DFT results

Crystal	Case	Theory	Remark	Result
amorphous In-Ga mixed oxide with a molar In-to-Ga ratio of 2:1	In atom (bonded to 5 O and 1 H; to 6 O without the defect; 2.33 Å from the defect) at an O vacancy holding one H (charge +1; as H on metal; the missing O was bonded to 4 In; nearest metals In at 2.0 Å, In at 2.3 Å, In at 2.4 Å, In at 2.5 Å and In at 3.3 Å)	HSE06 on r²SCAN geometries	such values missed their lab check, which had only other elements; a learned potential made the glass; includes a lasting rearrangement of the glass	C_Q (e²qQ/h) of ¹¹⁵In -295 MHz
amorphous In-Zn mixed oxide with a molar In-to-Zn ratio of 2:1	In atom (bonded to 5 O; 2.96 Å from the defect) at interstitial H (charge -1; as a hydroxyl; nearest metals Zn at 2.4 Å, In at 2.5 Å, Zn at 2.8 Å, Zn at 2.8 Å and Zn at 2.9 Å)	r2SCAN	such values missed their lab check, which had only other elements; a learned potential made the glass; it may ionize in a larger cell; metals trap two of the electrons, and in HSE06 such forms are almost never as stable as charge +1; includes a lasting rearrangement of the glass	C_Q (e²qQ/h) of ¹¹⁵In -128 MHz; EFG asymmetry parameter η 0.51
amorphous In-Zn mixed oxide with a molar In-to-Zn ratio of 5:1	In atom (bonded to 6 O at 2.18 to 2.29 Å), defect-free, quenched sample 4	LAK on r²SCAN geometries	such values missed their lab check, which had only other elements; a learned potential made the glass	C_Q (e²qQ/h) of ¹¹⁵In -102 MHz